DFT results

At the DFT-r2SCAN level, orthorhombic O5Sb2 (space group Fdd2) (remark: without LO-TO splitting) shows a maximum zone-center phonon frequency (no LO-TO splitting) of 901 1/cm.

At the DFT-r2SCAN level, rhombohedral PbSeTeZn (space group R3m) (remark: without LO-TO splitting) shows a maximum zone-center phonon frequency (no LO-TO splitting) of 193 1/cm.

At the PET-OMAD-S (machine-learned potential) level, monoclinic S2SeTeZn4 (space group Cm) (at the lattice parameters of Sn4S2SeTe) (remark: without LO-TO splitting) shows a maximum zone-center phonon frequency (no LO-TO splitting) of 333 1/cm.

At the PET-MAD-S 1.6 (machine-learned potential) level, monoclinic Al2BNP2 (space group Cm) (at the lattice parameters of Ga2BNP2) (remark: without LO-TO splitting) shows a maximum zone-center phonon frequency (no LO-TO splitting) of 814 1/cm.

At the DFT-r2SCAN level, monoclinic Ag2AuRbS2 (space group C2/m) (+1.6% biaxial strain parallel to (010), zero out-of-plane strain) (remark: without LO-TO splitting) shows a maximum zone-center phonon frequency (no LO-TO splitting) of 344 1/cm.

At the DFT-r2SCAN level, orthorhombic Cd3Te5Zn2 (space group Imm2) (remark: without LO-TO splitting) shows a maximum zone-center phonon frequency (no LO-TO splitting) of 177 1/cm.

According to SevenNet-0 (machine-learned potential), cubic AlBa2BiO6 (space group Fm-3m) (remark: without LO-TO splitting) has a maximum zone-center phonon frequency (no LO-TO splitting) of 565 1/cm.

At the DFT-PBEsol level, tetragonal CaGaHf (space group P4/nmm) (remark: without LO-TO splitting) shows a maximum zone-center phonon frequency (no LO-TO splitting) of 184 1/cm.